Calculated properties

HfTiZrSn (space group P4mm) / DFT (LDA) / V/N 20 Å^3/atom
Zn3S2Se (space group R3m), +1.5% (0001) biaxial strain / DFT (r2SCAN) / V/N 21 Å^3/atom